Co2 Sc6 Si1 in P-62m / r2SCAN (remark: the magnetic order is undecided) / highest magnetic moment on any atom 1.43 μ_B / saturation magnetisation μ_0M_s 0.00 T / magnitude of the spin polarisation of the Fermi-level density of states 0.00 % / min(E_non-FM) − E_FM -1 meV per magnetic atom
YB4(100) on PtTe(0001) / r2SCAN+rVV10 / interface separation energy 1.69 J/m² / d_min (film–substrate) 2.22 Å / V_CPD -0.923 eV
cubic ZnS(110) on Te(10-10) / r2SCAN+rVV10 / interface separation energy 0.219 J/m² / d_min (film–substrate) 2.89 Å / interface dipole Δ 0.462 eV
Cr3C2(001) on an AgAlTe2(103) substrate / r2SCAN+rVV10 with HSE06 band edges (remark: this method failed a lab check: a barrier's change between two metals on one substrate) / n-type Schottky barrier 1.05 eV / p-type Schottky barrier 0.911 eV
rhombohedral BaTiO3(11-20)/MgMoN2(10-12) / r2SCAN+rVV10 with HSE06 band edges / valence band offset (BaTiO3 relative to MgMoN2) -3.32 eV / conduction band offset (BaTiO3 relative to MgMoN2) -0.932 eV
Ta3N5(110)/AlGaN2(100) [wurtzite (11-20)] / r2SCAN+rVV10 with HSE06 band edges / valence band offset (Ta3N5 relative to AlGaN2) 0.211 eV / conduction band offset (Ta3N5 relative to AlGaN2) -1.94 eV
In0.125Al0.6875Ga0.1875N–Al0.875Ga0.125N heterointerface grown on AlN(0001) / HSE06 + spin-orbit coupling / calculated bandgap of Al0.875Ga0.125N 5.33 eV
Tl2BeF4(001)/Bi2S3(100) / r2SCAN+rVV10 with HSE06 band edges / valence band offset (Tl2BeF4 relative to Bi2S3) -1.34 eV / conduction band offset (Tl2BeF4 relative to Bi2S3) 2.10 eV
Mg(10-10) on HfSi(110) / r2SCAN+rVV10 / interface separation energy 1.81 J/m² / d_min (film–substrate) 2.62 Å / V_CPD -0.183 eV
HfRu on amorphous HfO2 / r2SCAN (remark: a learned potential made the glass; this method failed a lab check: effective work function on HfO₂) / WF_eff 3.73 eV
AlN(11-20)/SiGe(110) / r2SCAN+rVV10 with HSE06 band edges / valence band offset (AlN relative to SiGe) -3.12 eV / conduction band offset (AlN relative to SiGe) 1.52 eV
1L-SnSe on a CoSi2(111) electrode / r2SCAN+rVV10 (remark: the sheet didn't stay whole) / unrelaxed work of adhesion 1.03 J/m² / equilibrium interlayer distance d_eq 2.43 Å / contact work function 5.29 eV / change in E_vac after adding the 2D layer -0.850 eV